{"compound": "amorphous InGaZnO4 of low density (5.53 g/cm³)", "system": "Ga atom (bonded to 4 O; 3.61 Å from the defect) at an O vacancy (charge +2; the missing O was bonded to 1 Ga and 3 Zn; nearest metals Ga at 2.3 Å, Zn at 2.6 Å, Zn at 3.1 Å, Zn at 3.5 Å and Ga at 3.6 Å)", "method": "DFT-r2SCAN", "remark": "not checked against measurements; a learned potential made the glass; without the cell's charged background, about 0.2 eV higher per unit of positive charge; with the core hole its sign may differ", "initial-state gallium 1s core-electron binding energy minus its mean value in the film without defects [eV]": 0.44, "defect-induced initial-state shift in the Ga 1s binding energy of the same atom [eV]": 0.44}